Crystal & Space group & Case & Theory & Remark & Result \\
\hline
bare (110) surface of rutile SnO$_2$ & - & top Sn atom (originally bonded to 5 O) carrying 1 OiPr (the surface has 1 H on its O atoms), periodic surface cell, 1.29 nm² in area & r2SCAN+rVV10 & a state may be metastable; sensitive to the slab's thickness & Bader net atomic charge (NAC) of Sn 2.59 e; combined Bader charge of the ligands -0.59 e; displacement of the Sn atom toward the vacuum 0.21 Å; minimum Sn-surface bond length 2.07 Å; no. of Sn-surface bonds left 5 \\
clean InN(0001) surface with indium adatoms in a (2×2) arrangement & - & neutral Sn atom on In's site, slab model with a 1.30 nm² lateral cell & r2SCAN+rVV10 & the polar slab has an unscreened field & Bader charge of the Sn atom (in an adatom's place) -0.06 e; Bader charge of the Sn atom (in the top atomic layer (a site that bears an adatom)) 1.18 e; Sn Bader charge, third atomic layer 2.00 e; net Bader charge on the Sn atom, fifth atomic layer 1.98 e \\
Zn$_3$MgSe$_4$ & P$\bar{4}$3m, No. 215 & $\mathrm{Sn_{Mg}}$ defect, alloy with an ordered atomic arrangement & r2SCAN & - & Bader charge of the Sn atom in charge state +2 1.31 e; Bader charge of the Sn atom in charge state +1 1.07 e; Bader charge of the Sn atom in charge state 0 0.91 e \\
GaN (0001) face covered with adsorbed hydrogen & - & neutral Sn atom on Ga's site, three-quarters of the surface atoms H-terminated, A = 1.05 nm² per cell & r2SCAN+rVV10 & the polar slab has an unscreened field; the reference has a trapped carrier, so it depends on that one's depth & Bader charge of the Sn atom (in the top atomic layer (a covered site)) 1.87 e; Bader charge of the Sn atom (in the top atomic layer (a threefold site)) 1.55 e; Sn Bader charge, third atomic layer 2.02 e; net Bader charge on the Sn atom, fifth atomic layer 2.04 e \\
(001) facet of SnF$_4$ & - & top Sn atom (originally bonded to 6 F) carrying 3 HCOO (the surface has 3 F fewer), periodic surface cell, 1.65 nm² in area & r2SCAN+rVV10 & - & Bader net atomic charge (NAC) of Sn 2.72 e; combined Bader charge of the ligands -1.74 e; displacement of the Sn atom toward the vacuum 0.83 Å; minimum Sn-surface bond length 2.01 Å; no. of Sn-surface bonds left 2 \\